Zn₆SnO₈ (Fm-3m, #225) by GGA-PBEsol => wavenumber of the lowest-lying optical phonon at the Brillouin zone centre (negative if imaginary) 57.50 1/cm, refractive index difference ne − no 0.000
YRu₂RhB₂ (Cmmm, #65) by revTPSS => DOS within ~0.2 eV of EF 0.534 states/eV per atom
SnAs₂Se₂Te₂ (R3m, #160) by DFT-LDA => mean atomic volume 25.7 Å³/atom
ScSbCr2O6 (R3) by r²SCAN (remark: not the ground state; without LO-TO splitting) => ω_max(Γ) 675 1/cm
ZrTiTe4 (P2/m), +2.4% biaxial strain in the (100) plane, other dimensions held by r2SCAN+D3(BJ) => mean nearest-neighbor separation 2.825 Å, shortest Te–neighbor distance in the first coordination shell 2.808 Å, distance from Te to its farthest first-shell neighbor 2.902 Å
NaTlCdS2 (C2/m) by GGA-PBEsol => calculated density 5.346 g/cm^3, mean nearest-neighbor separation 2.688 Å, cell parameter a 16.70 Å, lattice constant b 4.289 Å, lattice parameter c 7.962 Å, lattice parameter β (conventional cell) 118.3 °
AgNCO (R-3), at 4 GPa by HSE06+BSE => Eb^exc of the direct-exciton ground state 0.845 eV, energy of the lowest optically active exciton 3.615 eV, n_BSE(589 nm) 2.122
InGa₃AsSb₃ (Cm, #8) by optB86b-vdW (remark: doubtful: it includes the strain energy of another functional's geometry) => ΔEf 0.01 eV per atom
SnSeTe (P6₃mc, #186), at the lattice parameters of TiSeTe by rVV10 (remark: without LO-TO splitting) => ω_max(Γ) 199 1/cm
cadmium hafnate (R-3, #148), at the lattice parameters of MgHfO₃ by HSE06+BSE => n_BSE(589 nm) 2.165
W₂TiSiC₄ (P3m1, #156), (0001) biaxial strain, ε = -1% by r²SCAN => mean atomic volume 12.1 Å³/atom
TaNbWMo (F-43m, #216) by WC => DOS within ~0.2 eV of EF 0.624 states/eV per atom, mean Fermi velocity ⟨vF⟩ 7.549 10⁵ m/s
Hf₄RhIn (P4/mmm, #123) by GGA-PBEsol => DOS within ~0.2 eV of EF 0.691 states/eV per atom, VRH shear modulus G 55.17 GPa, Hill-averaged Young's modulus 145.1 GPa, C11 208.0 GPa, C12 88.25 GPa, C13 112.6 GPa
Eu₂FeH₆ (Fm-3m, #225), (001) in-plane biaxial strain of +1%, no out-of-plane cell relaxation by GGA-PBEsol => total magnetic moment per atom 1.56 μ_B/atom
CaCu₄P₂ (R-3m, #166), (0001) biaxial strain, ε = -0.5% by r²SCAN => DOS within ~0.2 eV of EF 0.192 states/eV per atom, total energy per atom referenced to zero strain 0.565 meV atom⁻¹, avg. in-plane stress (+ = tension) -1.274 GPa
RhAg₂ (I4/mmm, #139) by PET-OMat-S (machine-learned potential) => C44 53.56 GPa, ν (Hill average) 0.350, polycrystalline longitudinal sound velocity 4.087 km/s, speed of sound (shear waves, polycrystal) 1.964 km/s, θD from elastic constants 258.5 K